Simulation summary

When cyclo[CH(SiI3)CHCHCHCH] adsorbed on Ni-terminated δ-Ni2Si(100) (axes b < a < c) is calculated with rev-vdW-DF2 (remark: this method missed its lab check on binding energies), the harmonic free energy of adsorption at 10 Pa (200 °C) is -1.16 eV, the harmonic free energy of adsorption at 10 Pa (300 °C) is -0.84 eV and the harmonic free energy of adsorption at 10 Pa (400 °C) is -0.52 eV.
When the initial uptake of trichloro(cyclopentadienyl)hafnium with no inhibitor on NH2/NH-terminated a-Si3N4 (4.3 and 4.3 nm⁻², respectively) versus OH-terminated a-SiO2 (4.1 nm⁻²) (precursor pressure of 10 Pa) is calculated with transition-state theory on optB88-vdW//r2SCAN+rVV10 (no better than guessing on published processes) (remark: r2SCAN+rVV10 missed its lab check on sticking probabilities; first steps on ideal surfaces, not a film's selectivity; one patch of a glass that a learned potential made; the slab has a lower form; this approach missed its lab check on selectivity; uptake on SiO2 may be too low), the log10 of the uptake rate on Si3N4 over that on SiO2 (150 °C) is -0.2, the log10 of the uptake rate on Si3N4 over that on SiO2 (250 °C) is -0.5 and the log10 of the uptake rate on Si3N4 over that on SiO2 (350 °C) is -0.6.
We ran r2SCAN+rVV10 on polar orthorhombic (Pca21) Hf0.5Zr0.5O2 with Sc on 6.25% of the cation sites and compensating vacancies on 1.56% of the O sites (stress-free, one quasi-random Hf15Zr15Sc2O63 cell, lowest unconstrained path found for polarization reversal in 32 formula units) and found that its volume per cation site (at the transition state) is 33.42 Å³ and its calculated band gap (at the transition state) is 4.34 eV.
When a C atom (bonded to H and 2 C) of intact adsorbed acetylacetone (enol) on amorphous Al2O3 surface with F at an areal density of 7.2 atoms/nm² (θ = 0.90 nm⁻²) is calculated with r2SCAN ΔSCF on r2SCAN+rVV10 geometries (remark: not checked against measurements; one small patch, and a learned potential made the glass; the surface is metastable, as it has a lower form), the core-level C 1s binding-energy shift (relative to C bonded to H and 2 C in gaseous Hacac) is 1.01 eV, the initial-state part of the C 1s shift (relative to C bonded to H and 2 C in gaseous Hacac) is 1.78 eV and the final-state (screening) part of the C 1s shift (relative to C bonded to H and 2 C in gaseous Hacac) is -0.77 eV.
We ran DFT (r2SCAN) on O2 Si1 (P3_121) (α-quartz structure, uniaxial strain perpendicular to the (10-10) plane, in-plane lattice parameters fixed) and found that its true tensile stress (at 15% tensile strain) is 21.7 GPa, its true tensile stress (at 18% tensile strain) is 27.5 GPa, its true tensile stress (at 21% tensile strain) is 33.2 GPa, its true tensile stress (at 21.8% tensile strain) is 34.6 GPa, its true tensile stress (at 22.5% tensile strain) is 35.9 GPa and its true tensile stress (at 24% tensile strain) is 38.6 GPa.
When Pt_Si in β-Si3N4 (charge -1, spin 1/2, about C1 symmetry, nucleus: N with 3 Si at 1.74 to 1.78 Å, 3.04 Å from the atom with the most spin) is calculated with r2SCAN on HSE06 geometries, the quadrupole coupling eQVzz/h of ¹⁴N is -2.02 MHz and the net spin on the atom (in its Voronoi cell) is 0.039 electrons.
We ran r2SCAN+rVV10 on a free-standing (001) film of 6 cation layers cut from anatase (I41/amd) TiO2 (2×2 cell, with 1 × (O replaced by 2 Cl) on each face per 57 Å² cell) (remark: not checked against measurements) and found that its change from the bulk in the spacing between cation layers 1 and 2 (counted from the surface, mean of both faces) is -1.1 %, its change from the bulk in the spacing between cation layers 2 and 3 (counted from the surface, mean of both faces) is 0.1 % and its change from the bulk in the spacing between cation layers 3 and 4 (counted from the surface, mean of both faces) is 0.0 %.
When an extra hydrogen atom in an interstitial position near the SiO2/SiC(1-100) boundary (4H polytype) (1.8 Å into the amorphous SiO2 from interface 1, bonded to 1 O at charge +1, bonded to 1 O at charge -1, Fermi level at the VBM of 4H-SiC, against H2 molecules) is calculated with DFT (r2SCAN) (remark: one site in one model; not checked against measurements), the formation energy (charge +1) is -0.51 eV.
When interstitial Ru in ceria (CeO2) (Fm-3m) is calculated with hybrid DFT (HSE06) (remark: a lower state may be missing; less sure for a partly filled d or f shell; r2SCAN misplaces the host's 4f levels; a charge may not be stable; the host's gap may be too narrow; this method missed its lab check), the transition level above valence band (+4/+3) is 2.10 eV, the transition level below conduction band (+4/+3) is 1.53 eV, the transition level above valence band (+3/+2) is 2.23 eV and the transition level below conduction band (+3/+2) is 1.40 eV.
When the gas-phase reaction Pt(dmap)2 → Pt(dmap) + dmap (dmap: 1-dimethylamino-2-propoxo) is calculated with a collision-limit estimate on PBE0-D3(BJ) (remark: not checked against measurements), the log10 of an upper bound on the high-pressure rate constant in s⁻¹ (200 °C) is -31.4, the log10 of an upper bound on the high-pressure rate constant in s⁻¹ (300 °C) is -21.9 and the log10 of an upper bound on the high-pressure rate constant in s⁻¹ (400 °C) is -15.2.
When Ti substituting for Al at the Σ5 (210)[001] symmetric tilt grain boundary in L12 Al3Sc (2.68 solute atoms per nm²) is calculated with PBEsol + Landauer transport (remark: the same calculation in r2SCAN missed its lab check on pure metals' clean boundaries; what a magnetic solute adds depends strongly on the functional; the functionals differ on the solute's moment; may not be converged), the specific resistance of one spin channel alone (spin up) is 5.02 fΩ m² and the specific resistance of one spin channel alone (spin down) is 4.48 fΩ m².
We ran optB88-vdW//rev-vdW-DF2 on the reaction Ti(C6H6)2(g) + 1/2 [AlCl3]2(g) + 3/2 H2(g) → TiAl(s) + 2 C6H6(g) + 3 HCl(g) (remark: this method missed its lab check, putting depositions too far uphill) and found that its electronic reaction energy is 3.14 eV, its reaction free energy with each gas at 1 bar (200 °C) is 1.77 eV, its reaction free energy with each gas at 1 bar (300 °C) is 1.48 eV and its reaction free energy with each gas at 1 bar (400 °C) is 1.20 eV.
When an O atom (bonded to 3 Ga; 3.06 Å from the defect) at interstitial H (charge -1; as H on metal; nearest metals Ga at 1.7 Å, In at 2.0 Å, Ga at 3.1 Å, Ga at 3.2 Å and Ga at 3.2 Å) in amorphous In-Ga oxide (In:Ga = 1:5) is calculated with DFT (r2SCAN) (remark: not checked against measurements; a learned potential made the glass; usually not the lowest form at this charge; includes a lasting rearrangement of the glass; without the cell's charged background, about 0.2 eV higher per unit of positive charge; with the core hole its sign may differ), the initial-state O 1s binding-energy shift (relative to its element's mean in the defect-free film) is -0.19 eV and the initial-state O 1s binding-energy shift (relative to the same atom without the defect) is 0.04 eV.
We ran RPBE on r2SCAN+rVV10 geometries on an MFM capacitor at 0 V (ferroelectric: tetragonal P4mm BaTiO3 (001), both electrodes: Pt (001)) (9 cation planes thick, ending in BaO, fcc Pt strained to fit the film, abrupt single-domain model) (remark: not checked against measurements; the film is so thin that its interfaces distort its middle) and found that its out-of-plane electric field in the film (negative if it opposes the polarization) is 1.3 MV/cm.
When an O vacancy in amorphous In-Ga oxide (In:Ga = 2:1) (180-atom sample no. 4, Fermi level at the conduction band minimum, against ½O2) is calculated with hybrid DFT (HSE06) (remark: a learned potential made the glass; not checked against measurements), the lowest formation energy plus long-range migration barrier (charge +2) is 2.97 eV.
When the reaction O-[C5H13O2Si]* + Ru(EtCp)2 → O-Ru(EtCp)* + [C5H13O2Si]EtCp (Ru(EtCp)2 = bis(ethylcyclopentadienyl)ruthenium) at a full inhibitor layer of trimethoxy(propyl)silane (bound by Si(nPr)(OMe)3 + H* → SiC5H13O2* + CH4O; 1.6 per nm²) on amorphous Ta2O5 film surface with an areal OH density of 4.7/nm² (1.27 nm² periodic slab, gas held at 10 Pa) is calculated with transition-state theory on optB88-vdW//r2SCAN+rVV10 (remark: not checked against measurements; a higher saddle may lie on the way; from a constrained structure, not a true saddle; one patch of a glass that a learned potential made; the products lie above the transition state; the slab has a lower form; with estimated vibrations), the log10 of the rate constant of the reaction from the adsorbed state in s⁻¹ (250 °C) is -28.3.
When lanthanum-doped ZrO2, monoclinic P21/c polymorph, 6.25% cation-site substitution, 1.56% of O sites vacant as compensation (no applied stress, one SQS realization with cell contents Zr30La2O63) is calculated with DFT (PBEsol) (remark: not checked against measurements), the shortest edge of the pseudocubic cell is 5.151 Å, the middle edge of the pseudocubic cell is 5.250 Å and the longest edge of the pseudocubic cell is 5.308 Å.
When a Zn atom (bonded to 4 O at 1.93 to 2.00 Å) in a-InGaZnO (In:Ga:Zn = 2:2:1) (quenched structure 3, no defects) is calculated with LAK on r2SCAN geometries (remark: such values missed their lab check; a learned potential made the glass), the quadrupole coupling C_Q of ⁶⁷Zn is 15.3 MHz.
When SiH3(NMe2) adsorbed on aminated monoclinic HfO2(001), with 3.8 bridging NH2 and 3.8 bridging OH per nm² (coverage 0.95 per nm², intact) is calculated with r2SCAN+rVV10 (remark: not checked against measurements; the surface is metastable, as it has a lower form), the adsorption energy (negative if bound) is -0.59 eV.
When an O atom (bonded to 2 Ga and 1 Zn; 3.68 Å from the defect) at interstitial H (charge -1; as a hydroxyl; nearest metals Zn at 2.3 Å, Zn at 2.4 Å, Ga at 2.4 Å, Zn at 2.7 Å and Zn at 2.9 Å) in amorphous In-Ga-Zn oxide (In:Ga:Zn = 1:3:6) is calculated with DFT (r2SCAN) (remark: not checked against measurements; a learned potential made the glass; metals trap two of the electrons, and in HSE06 such forms are almost never as stable as charge +1; without the cell's charged background, about 0.2 eV higher per unit of positive charge; with the core hole its sign may differ), the initial-state O 1s binding-energy shift (relative to its element's mean in the defect-free film) is 0.29 eV and the initial-state O 1s binding-energy shift (relative to the same atom without the defect) is 0.31 eV.
We ran a collision-limit estimate on ωB97M(2)//PBE0-D3(BJ) on the gas-phase reaction Ru(CO)4(thf) → Ru(CO)3(thf) + CO (thf: tetrahydrofuran) (remark: not checked against measurements) and found that its log10 of an upper bound on the high-pressure rate constant in s⁻¹ (200 °C) is 6.1, its log10 of an upper bound on the high-pressure rate constant in s⁻¹ (300 °C) is 8.2 and its log10 of an upper bound on the high-pressure rate constant in s⁻¹ (400 °C) is 9.6.
We ran PBEsol on r2SCAN+rVV10 geometries on a Pca2_1 ZrO2 (011) slab in vacuum (12 cation layers) (1 O²⁻ relocated to the positive face from the negative face for every 76 Å², 1 by 2 surface cell, polar direction parallel to c) (remark: not checked against measurements) and found that its surface energy (mean of both faces) is 1.46 J/m², its energy relative to the bulk monoclinic (P21/c) phase is 339.9 meV per cation, its energy of the crystal that it was cut from relative to the bulk monoclinic (P21/c) phase is 52.3 meV per cation and its vacuum level at the polarization's positive face minus that at its negative face is -0.10 eV.
When CH3CH2C(O)CHCHCHCHCH(ads) → CH3CH2C(O)CHCHCCHCH(ads) + H(ads) on the Mo(110) surface is calculated with optB88-vdW//rev-vdW-DF2 (remark: the same calculation in rev-vdW-DF2 missed its lab check), the activation barrier from the adsorbed reactant is 0.43 eV.
We ran r2SCAN ΔSCF on r2SCAN+rVV10 geometries on a surface Ru atom (bonded to 9 Ru, and to Cl and Mo of the adsorbate; 0.1 Å above the adsorbate-free surface's top heavy atom) beside the adsorbed product of the step MoO2Cl2 → MoOCl2* + O* on adsorbate-free Ru(0001) (θ = 0.99 nm⁻²) (remark: its lab check passed, but had no case like this; the product may have lower forms) and found that its core-level Ru 3d5/2 binding energy (from the Fermi level, calibrated to one measured line) is 279.82 eV, its core-level Ru 3d5/2 binding-energy shift (relative to the substrate's own line) is -0.18 eV, its initial-state part of the Ru 3d5/2 shift (relative to the substrate's own line) is -0.16 eV and its final-state (screening) part of the Ru 3d5/2 shift (relative to the substrate's own line) is -0.02 eV.
We ran r2SCAN-D4//PBE0-D3(BJ) on the gas-phase reaction SnCl3(O2CH) → SnHCl3 + CO2 (remark: not checked against measurements) and found that its activation enthalpy at 298 K (one step) is 152.8 kJ/mol.
When gaseous CMe4 (name: neopentane) is calculated with ωB97X-D3(BJ), the Hirshfeld charge on each CH3 group is 0.00 e and the Hirshfeld charge on the C atom that bears no H is -0.01 e.
We ran r2SCAN-D4//PBE0-D3(BJ) on the gas-phase reaction Si(NHtBu)4 → Si(NH2)(NHtBu)3 + Me2C=CH2 (remark: not checked against measurements) and found that its reaction enthalpy at 298 K is 60.4 kJ/mol.
We ran PBEsol on r2SCAN+rVV10 geometries on Sc in place of Hf at the 180° domain wall on (100) in polar orthorhombic (Pca21) Hf0.5Zr0.5O2 (with the tetragonal pattern reversed and the polar layers in register, cations ordered in planes that alternate along c, charge -1, defect at (0, 0, 0) of the non-polar parent's cell, one defect per 51 Å² of wall) (remark: not checked against measurements; uncorrected for its images' field, which can attract the wall) and found that its binding energy to the wall (positive if they attract) is 0.066 eV and its size of its energy difference between the two domains is 0.005 eV.
We ran r2SCAN+rVV10 on one Ar atom in amorphous phosphosilicate with a 1:8 phosphorus-to-silicon atom ratio (represented by Si32P4O74) (at one supercell's bottleneck, ringed by 7 Si, 2 P and 9 O atoms and centred 1.83 Å from the nearest atom of the empty host, with a closest Ar–O contact of 2.58 Å) (remark: the glass is a bond-switching model) and found that its length of the hop over the barrier is 4.0 Å, its largest net move of an atom of the glass in the hop over the barrier is 0.7 Å, its barrier of that single hop from its shallower side (at coarser settings) is 0.24 eV and its barrier of that single hop from its deeper side (at coarser settings) is 1.13 eV.
We ran r2SCAN + transition-state theory on interstitial H in amorphous In-Ga oxide (In:Ga = 1:2) (180-atom sample no. 2) (remark: a learned potential made the glass; the activation energy is too high, to judge by measurements) and found that its log10 of the defect's diffusivity in cm²/s (at 100 °C, Fermi level at the conduction band minimum, with trapping at charge -1) is -18.5, its log10 of the defect's diffusivity in cm²/s (at 200 °C, Fermi level at the conduction band minimum, with trapping at charge -1) is -14.9, its log10 of the defect's diffusivity in cm²/s (at 300 °C, Fermi level at the conduction band minimum, with trapping at charge -1) is -12.6 and its log10 of the defect's diffusivity in cm²/s (at 400 °C, Fermi level at the conduction band minimum, with trapping at charge -1) is -10.9.
When Al(CH2CHCH2)(C2H5)2* dissociation into Al(C2H5)2* and CH2CHCH2* on the Al/Ni-terminated NiAl(110) surface is calculated with r2SCAN+rVV10//rev-vdW-DF2 (remark: this method puts whole depositions too far uphill), the reaction energy (each species adsorbed separately) is -0.15 eV.
When an O atom (bonded to 1 In and 3 Zn; 3.96 Å from the defect) at interstitial H (charge +1; as a hydroxyl; nearest metals Zn at 2.3 Å, Zn at 2.4 Å, In at 2.4 Å, Zn at 2.4 Å and In at 2.8 Å) in a-InZnO (In:Zn = 1:2) is calculated with DFT (r2SCAN) (remark: such values missed their lab check; a learned potential made the glass), the quadrupole coupling C_Q of ¹⁷O is -2.46 MHz and the field-gradient asymmetry η is 0.50.